Computed values

GGA-PBEsol predicts that ZrVN (P3m1) has a bulk resistivity at room temperature of 49.0 uOhm cm. GGA-PBEsol gives GaNi4La (Cmmm) a bulk resistivity at room temperature of 17.8 uOhm cm. GGA-PBEsol gives Ta4Si2CN (P-3m1) a bulk resistivity at room temperature of 29.1 uOhm cm. GGA-PBEsol gives Zr6Ga2Al (P-62m) a bulk resistivity at room temperature of 102.9 uOhm cm.